DFT results

Co₂Mn₃Si₃ in P6₃/mcm was studied in r2SCAN, where its largest atomic magnetic moment equals 3.18 Bohr magnetons, its magnetization equals 1.27 T, its Fermi-level spin polarization magnitude equals 14 % and its energy advantage of parallel spin alignment over the best alternative arrangement equals 25.3 meV per magnetic atom.
Bi15MoAs8S12 in P3m1 was studied in r2SCAN+rVV10 (remark: the magnetic order is undecided), where its largest atomic magnetic moment equals 1.83 Bohr magnetons, its magnetization equals 0.04 T and its energy advantage of parallel spin alignment over the best alternative arrangement equals 0.0 meV per magnetic atom.
Within r2SCAN, TiMn₃N₄ in I4/mmm is found to have a largest atomic magnetic moment of 3.43 Bohr magnetons, a magnetization of 0.00 T, a Fermi-level spin polarization magnitude of 0.00 % and an energy advantage of parallel spin alignment over the best alternative arrangement of -49 meV per magnetic atom.
Within r2SCAN, CoGe (cobalt monogermanide) in Pnma is found to have a largest atomic magnetic moment of 1.02 Bohr magnetons, a magnetization of 0.00 T and an energy advantage of parallel spin alignment over the best alternative arrangement of -55 meV per magnetic atom.
Sr₅Ru₈O₂₈ in P-1 was studied in r2SCAN, where its largest atomic magnetic moment equals 1.41 Bohr magnetons, its magnetization equals 0.00 T and its energy advantage of parallel spin alignment over the best alternative arrangement equals -199 meV per magnetic atom.
HfSc₂N in P3m1 was studied in r2SCAN (remark: the magnetic order is undecided), where its largest atomic magnetic moment equals 0.48 Bohr magnetons, its magnetization equals 0.08 T, its Fermi-level spin polarization magnitude equals 9 % and its energy advantage of parallel spin alignment over the best alternative arrangement equals 8.4 meV per magnetic atom.
Within r2SCAN, GaFe₈Mn₂KAs₄ in P4/m is found to have a largest atomic magnetic moment of 3.34 Bohr magnetons, a magnetization of 1.32 T, a Fermi-level spin polarization magnitude of 22 % and an energy advantage of parallel spin alignment over the best alternative arrangement of 24 meV per magnetic atom.
Within r2SCAN, m-Nb₁₂O₂₉ (remark: the magnetic order is undecided) is found to have a largest atomic magnetic moment of 0.10 Bohr magnetons, a magnetization of 0.03 T, a Fermi-level spin polarization magnitude of 57 % and an energy advantage of parallel spin alignment over the best alternative arrangement of 7 meV per magnetic atom.
Within r2SCAN+U, MoInO₄ in Cmmm (remark: the magnetic order is undecided) is found to have a largest atomic magnetic moment of 0.56 Bohr magnetons, a magnetization of 0.16 T and an energy advantage of parallel spin alignment over the best alternative arrangement of 0.0 meV per magnetic atom.
Within r2SCAN+rVV10, Hg₈MoP₁₅ in Cm is found to have a largest atomic magnetic moment of 1.23 Bohr magnetons, a magnetization of 0.00 T and a Fermi-level spin polarization magnitude of 0.00 %.
Han purple (BaCuSi₂O₆) in I4/mmm was studied in r2SCAN, where its largest atomic magnetic moment equals 0.67 Bohr magnetons, its magnetization equals 0.00 T and its energy advantage of parallel spin alignment over the best alternative arrangement equals -7 meV per magnetic atom.
TcGa₇Si₈O₂₈ in P1 was studied in r2SCAN (remark: the magnetic order is undecided), where its largest atomic magnetic moment equals 1.11 Bohr magnetons, its magnetization equals 0.05 T and its energy advantage of parallel spin alignment over the best alternative arrangement equals 0.0 meV per magnetic atom.
Within r2SCAN+rVV10, Nb₂MnCo₂NiO₉ in P-3 is found to have a largest atomic magnetic moment of 3.96 Bohr magnetons, a magnetization of 0.00 T and an energy advantage of parallel spin alignment over the best alternative arrangement of -35 meV per magnetic atom.
PdV2F12 in P-1 was studied in r2SCAN+U+rVV10, where its largest atomic magnetic moment equals 1.39 Bohr magnetons, its magnetization equals 0.00 T and its energy advantage of parallel spin alignment over the best alternative arrangement equals -1 meV per magnetic atom.
Within r2SCAN, Th₂YN₂ in P-3m1 is found to have a largest atomic magnetic moment of 0.11 Bohr magnetons, a magnetization of 0.11 T and a Fermi-level spin polarization magnitude of 11 %.
La3Tl in Pm-3m was studied in r2SCAN (remark: the magnetic order is undecided), where its largest atomic magnetic moment equals 0.23 Bohr magnetons, its magnetization equals 0.09 T, its Fermi-level spin polarization magnitude equals 17 % and its energy advantage of parallel spin alignment over the best alternative arrangement equals 3 meV per magnetic atom.
Within r2SCAN+U, Ti2TcO6 in P42/mnm is found to have a largest atomic magnetic moment of 1.66 Bohr magnetons, a magnetization of 0.00 T and an energy advantage of parallel spin alignment over the best alternative arrangement of -19 meV per magnetic atom.
RhPt4 in I4/m was studied in r2SCAN, where its largest atomic magnetic moment equals 1.01 Bohr magnetons, its magnetization equals 0.36 T, its Fermi-level spin polarization magnitude equals 7 % and its energy advantage of parallel spin alignment over the best alternative arrangement equals 44 meV per magnetic atom.
Within r2SCAN, V₃FeN₄ in Cm is found to have a largest atomic magnetic moment of 2.89 Bohr magnetons, a magnetization of 0.00 T, a Fermi-level spin polarization magnitude of 0.00 % and an energy advantage of parallel spin alignment over the best alternative arrangement of -36 meV per magnetic atom.
Within r2SCAN, Ru₄Ti₈Cu₉La₂O₃₆ in Immm (remark: the magnetic order is undecided) is found to have a largest atomic magnetic moment of 1.03 Bohr magnetons, a magnetization of 0.13 T and a Fermi-level spin polarization magnitude of 100 %.
Cr₂VC₂ in Cmcm was studied in r2SCAN, where its largest atomic magnetic moment equals 1.83 Bohr magnetons, its magnetization equals 0.00 T, its Fermi-level spin polarization magnitude equals 0.00 % and its energy advantage of parallel spin alignment over the best alternative arrangement equals -117 meV per magnetic atom.
Zr₅AuBa₂₄O₃₆ in P-1 was studied in r2SCAN0 (remark: the magnetic order is undecided), where its largest atomic magnetic moment equals 0.34 Bohr magnetons and its magnetization equals 0.01 T.
Within r2SCAN, CoNi3 in R-3m is found to have a largest atomic magnetic moment of 2.02 Bohr magnetons, a magnetization of 1.13 T, a Fermi-level spin polarization magnitude of 75 % and an energy advantage of parallel spin alignment over the best alternative arrangement of 29 meV per magnetic atom. When Co0.25Ni0.75 (alloy, Fm-3m) is measured, the saturation moment per atom is 0.89 μB. When CoNi3 (Fm-3m) is measured, the ordered moment is 1.9 μB (for Co, neutron diffraction).
MnCa₃N₃ in C2/m was studied in r2SCAN, where its largest atomic magnetic moment equals 1.77 Bohr magnetons and its magnetization equals 0.00 T.